Computed values

When Mn on Ga's site in wurtzite GaN (P63mc) (charge +1, spin 3/2, about Cs symmetry, nucleus: Ga with 4 N at 1.93 to 2.02 Å, 3.18 Å from the atom with the most spin) is calculated with HSE06 (remark: the isotropic part lacks core polarization), the gallium-69 hyperfine parameter along the principal axis of weakest coupling is 18.7 MHz, the ⁶⁹Ga principal hyperfine coupling constant (second largest in magnitude) is 18.9 MHz and the largest-magnitude principal value of the ⁶⁹Ga hyperfine tensor is 21.8 MHz.